Calculated properties

With optB88-vdW, we obtain for indium bismuthide [P4/nmm] (+2.25% shear strain between [100] and [001]) a wavenumber of the lowest-lying optical phonon at the Brillouin zone centre (negative if imaginary) of 37.49 1/cm.
With PBEsol, we obtain for GeMoO4 [I41md] an elastic stiffness coefficient c13 of 151.5 GPa, an elastic stiffness coefficient c33 of 518.2 GPa, an elastic stiffness coefficient c44 of 117.5 GPa, a maximum zone-centre phonon frequency ω_max of the modelled cell of 707.8 1/cm, a largest atomic spin magnetic moment of 0.955 Bohr magnetons and a Poisson's ratio (Voigt–Reuss–Hill average) of 0.289.
Calculations on BaSrIn2N2 [Imma] with r2SCAN yield a N(E) within ~0.4 eV of EF of 0.194 states/eV per atom, a maximum zone-centre phonon frequency ω_max of the modelled cell of 592.8 1/cm and a mixing enthalpy with respect to P4/nmm SrInN and P4/nmm BaInN of 18.65 meV per atom.
With HSE06, we obtain for Sr2AgO4 [I4/mmm] a wavenumber of the lowest-lying optical phonon at the Brillouin zone centre (negative if imaginary) of 85.10 1/cm.
Calculations on Ti3CrN4 [Pm-3m] with r2SCAN (remark: doubtful) yield a largest atomic spin magnetic moment of 2.280 Bohr magnetons.
With HSE06, we obtain for ScPt₂Cd [I4̄m2] a computed band gap of 0.0 eV.
Calculations on ordered Ta₀.₅Nb₀.₅Bi [Pmm2] (-1% biaxial strain in the (010) plane) with PET-MAD-S 1.6 (machine-learned potential) (remark: without LO-TO splitting) yield a highest phonon wavenumber at q = 0 (without LO–TO splitting) of 232 1/cm.
Calculations on Hg₃Se₂S [Cm] with PBEsol yield a lattice parameter along the a axis of 7.395 Å, a unit-cell parameter b of 4.278 Å, a cell parameter along the c axis of 10.49 Å, a density of 7.926 g/cc, a mean NN distance of 2.597 Å and a S–neighbour distance averaged over the 4 closest atoms of 2.571 Å.